Simulation summary

amorphous SiO2 surface with 4.1 OH groups per nm², band of the rock of CH3 bonded to N (mixed with the rock of CH3 bonded to C; the higher in wavenumber of 2 such; 3 modes per cell) at the reacting site before the step O-H* + O-Hf(NEtMe)3* → (O)2Hf(NEtMe)2* + HNEtMe (earlier: Hf(NEtMe)4 binds at O-H and loses NEtMe as HNEtMe), computational cell 1.5 nm² in area; rev-vdW-DF2 (remark: not checked against measurements; one small patch, and a learned potential made the glass); infrared intensity per cell for polarization perpendicular to the surface: 18 km/mol
otherwise H-covered Si(001)-2×1, band of the C-Si stretch of SiH2 bonded to C and Cl (mixed with the Si-C stretch of C bonded to four Si; one mode per cell) at the reacting site after the step SiH2Cl2(g) → SiH2Cl* + Cl* (at the two atoms of one dimer (bare Si and bare C)), 2.4 nm² cell; rev-vdW-DF2 (remark: not checked against measurements; the product may have lower forms); infrared intensity per cell for polarization perpendicular to the surface: 45 km/mol